- elementary step MoO2Cl2(ads) + H(ads) → MoO2Cl(ads) + HCl(ads) on Si-terminated Mo3Si(110) at a precoverage of 14.8 H nm⁻², lateral cell area: 1.35 nm²: rev-vdW-DF2 (remark: the layer rearranges into a higher form than its reference, and a lower one may exist) transition-state Mo–Cl bond length for the bond being broken 3.72 Å, r(Cl···H) of the newly forming bond in the transition structure 1.55 Å, rigid-slab imaginary frequency at the first-order saddle point, given as a positive number 624 cm-1, transition-state net Bader charge of the adsorbate -2.14 e, change in forward activation energy on including zero-point energy -0.13 eV
- anatase (titanium dioxide), nitrogen-on-oxygen substitution (N_O), μ_tot(q = +2) = 1 μB, μ_tot(q = +1) = 0 μB, q = +2 in a metastable atomic configuration: HSE06 (remark: one charge is never the lowest (negative U)) mass-weighted atomic displacement between the relaxed +2 and +1 charge states 2.95 amu^½ Å, maximum ionic displacement between the +2 and +1 charge states 0.26 Å
- intact Si–O bond close to the SiO2/polar-face GaN interface, 1.3 Å into the amorphous SiO2 from interface 1, the Ga face, (0001), of GaN against SiO2, total charge 0, reaction: Si-O + NH3 → Si-NH2 + H-O: HSE06 (remark: one path at one site in one model; not checked against measurements) activation energy for the reverse reaction, Ea,r 3.05 eV
- Ge_Ru in a-Ru37Ta37N26, arithmetic mean over sites: r2SCAN (remark: not checked against measurements; a learned potential made the glass; only 2 sites gave a value) substitutional energy with respect to bulk germanium and bulk ruthenium -0.12 eV
- hydroxylated α-cristobalite SiO2(101) (single silanols, 4.9 OH/nm²), reaction O-SiH2(NEt2)* + H2O → O-SiH(NEt2)(OH)* + H2 (co-reactant's ligand exchange; following O-H* + SiH2(NEt2)2 → O-SiH2(NEt2)* + HNEt2; the grafted Si is bonded to one O of the surface), lateral cell size 1.63 nm²: HSE06-D3(BJ)//r2SCAN+rVV10 calculated pre-reaction bandgap of the thin slab with surface states included 6.03 eV, E_HOMO − E_vac of the slab before the reaction step -6.91 eV, vacuum-referenced LUMO level of the slab prior to the reaction -0.88 eV, calculated transition-state bandgap of the thin slab with surface states included 5.65 eV, calculated E_gap (thin slab, incl. surface states, after reaction, any gas product removed) 5.74 eV, vacuum-referenced highest occupied level of the reacted slab once any volatile product has desorbed -6.63 eV
- slab of Ge(110) whose top-layer atoms are each capped with one H, etch step (*Ge)(*GeH)GeF2 + F2(g) → (*GeH)GeF3 + *GeF (F2 breaking the Ge-Ge back bond; once the site has reacted with 1 HF), 1.36 nm² slab model: r2SCAN+rVV10 (remark: its k-points omit Γ, so the gap may be too wide) E_HOMO − E_vac of the slab before reaction -5.24 eV, E_LUMO − E_vac of the slab before reaction -3.19 eV, vacuum-referenced energy of the slab's highest occupied state after reaction and desorption of any volatile product -5.92 eV, lowest unoccupied eigenvalue of the reacted slab, referenced to the vacuum level, with no gas-phase products present -3.83 eV
- an As dangling bond (backed by one Al, one Ga and one In) with Se in place of the As near the interface of Al2O3 on As-terminated In0.5Ga0.5As(001), 0.8 Å into the In0.5Ga0.5As from interface 2, the lower As-terminated (001) face of In0.5Ga0.5As against Al2O3: r2SCAN (remark: one site in one model; shallow levels aren't counted) equilibrium defect charge state across the full band gap of In0.5Ga0.5As 0.00 e
- cadmium telluride, iodine-on-tellurium substitution (I_Te): DD-RSH-CAM (remark: this method missed its lab check) highest thermodynamically stable charge state 1 e, minimum stable charge q_min 0.00 e
- amorphous ternary oxide containing indium and zinc in a mole ratio of 1 to 2, O atom (bonded to 1 In and 3 Zn; 3.37 Å from the defect) at an O vacancy holding two H (charge 0; as two H on metals; the missing O was bonded to 2 In and 2 Zn; nearest metals In at 2.1 Å, Zn at 2.2 Å, Zn at 2.4 Å, In at 2.8 Å and Zn at 3.0 Å): r2SCAN (remark: not checked against measurements; a learned potential made the glass; includes a lasting rearrangement of the glass; with the core hole its sign may differ) initial-state contribution to the O 1s binding energy shift from the average over O atoms in the defect-free film -0.08 eV, initial-state contribution to the O 1s binding energy shift, referenced to the same atom with no defect present 0.17 eV
- MFM capacitor at 0 V (ferroelectric: Pca21 Hf0.5Zr0.5O2 (111), both electrodes: Pt (111)), 6 cation planes thick, ordered alloy, fcc Pt strained to fit the film, abrupt single-domain model, polarization counted from cubic fluorite, with 1/2 O added for each outermost cation at its top interface, polarized toward the top interface, at the interface that the polarization points away from: r2SCAN+rVV10 (remark: not checked against measurements; an electrode reconstructed; the film became distorted at an interface) 2D density of O(film)···Pt(electrode) close contacts 6.6 per nm², d_min(O_film–Pt_electrode) 2.00 Å, avg. contact length, film O to electrode Pt 2.08 Å, 2D density of Hf(film)···Pt(electrode) close contacts 13.3 per nm², d_min(Hf_film–Pt_electrode) 3.09 Å, avg. contact length, film Hf to electrode Pt 3.46 Å
- CH3CH(CH3)OH(ads) → CH3CH(CH3)O(ads) + H(ads) on MeCp-covered Ir(111) (1.9 MeCp/nm²), lateral cell area: 1.61 nm²: harmonic transition-state theory on r2SCAN+rVV10//rev-vdW-DF2 (remark: the same calculation in rev-vdW-DF2 missed its lab check on clean surfaces' barriers; may be too fast, as any rise to the separated fragments isn't counted) decadic logarithm of the forward rate coefficient in s⁻¹ at 200 °C 7.7, decadic logarithm of the forward rate coefficient in s⁻¹ at 300 °C 8.4, decadic logarithm of the forward rate coefficient in s⁻¹ at 400 °C 8.9
- pristine (10-10)-oriented slab of wurtzite-phase ZnO, surface Zn atom (bonded to 3 O, and to C of the adsorbate; 0.2 Å above the adsorbate-free surface's top heavy atom) beside the adsorbed product of the step AlMe3 → AlMe2* + Me*, adsorbed at an areal density of 0.75/nm²: r2SCAN ΔSCF on r2SCAN+rVV10 geometries (remark: its lab check passed, but had no case like this; the product may have lower forms) Zn 2p3/2 CLS relative to the substrate component -0.10 eV, Zn 2p3/2 XPS shift due to initial-state effects, measured from the substrate's own peak 0.11 eV, ΔBE_final(Zn 2p3/2) vs. substrate peak -0.21 eV